Simulation summary

| Formula | Case | Theory | Adsorbate net charge from Bader charge analysis [e] | ΔΦ_ads [eV] | Highest adsorbate normal-mode frequency (harmonic approximation) [cm⁻¹] |
|---|---|---|---|---|---|
| Mo((CH3)3CN)2(N(CH3)2)2 adsorbed on Mo(110) precovered with 4.6 NH per nm² | supercell area of 1.75 nm² | rev-vdW-DF2 | -1.65 | -0.66 | 3065 |